DFT results

Calculations on pyrolusite (MnO2) with r²SCAN yield a share of O p in the valence edge of 73 %.